DFT results

Formula, Symmetry, System, Functional, Remark, Result
monoclinic HfO2, No. 14, "defect pair of Mg substituting for Hf and F substituting for O, charge 0, spin 1/2, on the O site with 3 Hf at a mean 2.08 Å, about C1 symmetry, nucleus: O with 2 Hf at 2.00 to 2.01 Å and 1 Mg at 2.13 Å, 2.72 Å from the atom with the most spin", PBEsol on HSE06 geometries, this charge is never the stable one, isotropic ¹⁷O hyperfine coupling a -5.72 MHz; axial ¹⁷O hyperfine coupling b (A∥ = a + 2b) -13.7 MHz; quadrupole coupling eQVzz/h of ¹⁷O 1.49 MHz; net spin on the atom (in its Voronoi cell) 0.088 electrons
α-quartz SiO2, No. 154, "defect pair of Sn substituting for Si and Sn substituting for Si, charge -1, spin 1/2, about C1 symmetry, nucleus: O with 1 Si at 1.59 Å and 1 Sn at 1.95 Å, 3.35 Å from the atom with the most spin", r²SCAN on HSE06 geometries, "a lower, rearranged state exists; in a test radical the isotropic part was over 25% off the all-electron value", isotropic ¹⁷O hyperfine coupling a -21.5 MHz; axial ¹⁷O hyperfine coupling b (A∥ = a + 2b) -4.56 MHz